Simulation summary

| Formula | Symmetry | System | Theory | Remark | Formation enthalpy [eV per atom] |
|---|---|---|---|---|---|
| tetragonal ordered Sn0.75Si0.25 | I-42d | - | r²SCAN+rVV10 | doubtful: it includes the strain energy of another functional's geometry | 0.2 |
| Hf4TiSe8Te2 | P3m1 | - | r²SCAN+rVV10 | - | -1.4 |
| tetragonal Ni7Fe2Mn5 | P4/mmm | - | HSE06 | - | -0.3 |
| orthorhombic C2H6Cl5SeTa | Cmc21 | - | vdW-DF-cx | doubtful: it includes the strain energy of another functional's geometry | -0.7 |
| monoclinic NiW2TiSi4 | Pm | - | HSE06 | - | -0.2 |
| monoclinic Nb3LiO8 | P21/c | - | MACE-MPA-0 (machine-learned potential) | - | -2.7 |
| LaMg5 | F-43m | - | HSE06 | - | 0.0 |
| Ta2Ni3PdAu2 | Ibam | Ibam order with 25% unlike pairs | PBEsol | - | -0.3 |
| cubic VTa3C4 | Pm-3m | - | PBEsol | - | -0.6 |
| tetragonal HgCu2SiSe4 | I-42m | - | HSE06 | - | -0.4 |
| monoclinic C4H6N2Te3 | P21/c | - | r²SCAN+D4 | doubtful: it includes the strain energy of another functional's geometry | 0.2 |
| LiAgAl2Se4 | I-42m | - | r2SCAN | - | -1.0 |
| orthorhombic In2Ba2O5 | - | - | LDA | doubtful: it includes the strain energy of another functional's geometry | -2.3 |
| monoclinic C18Cl12 | C2/c | - | r²SCAN+D3(BJ) | - | 0.0 |
| trigonal GeTiS2Te2 | P-3m1 | - | r2SCAN | doubtful: it includes the strain energy of another functional's geometry | -0.5 |
| tetragonal PbFe7 | I4/mmm | - | r2SCAN | - | 0.2 |
| trigonal AlMoTiC | P-3m1 | - | rSCAN | doubtful: it includes the strain energy of another functional's geometry | -0.6 |
| cubic PdFr2F6 | Fm-3m | - | SCAN+rVV10 | - | -2.4 |
| AuZn2Ag | P4/mmm | - | SCAN | - | -0.2 |
| cubic TaYMgBaO6 | F-43m | - | MACE-MPA-0 (machine-learned potential) | - | -3.0 |
| TaNbPtS6 | Cm | - | rev-vdW-DF2 | - | -0.9 |
| trigonal PbAl4 | P-3m1 | - | MACE-MPA-0 (machine-learned potential) | - | 0.2 |
| orthorhombic WMoNb2S8 | Pmm2 | - | r²SCAN+D3(BJ) | - | -1.1 |
| tetragonal Ag2Cs3Cl3IBr | I-4m2 | - | HSE06 | - | -1.4 |